First-principles data

Within r2SCAN, interstitial bromine diffusion in argutite (germanium dioxide) (path: the lowest for long-range travel, charge -1) (remark: a rival form or path lies close; it may have changed its form; not checked against measurements) is found to have a migration barrier at -2% biaxial strain in the (001) plane of 1.072 eV.